First-principles data

[DFT-PBEsol] CS2Sc4Se (space group I4/mmm) (remark: doubtful: the cell and its end members may not have kept one structure): mixing enthalpy with respect to I4/mmm Sc4CS3 and I4/mmm Sc4CSe3 = 2.541 meV per atom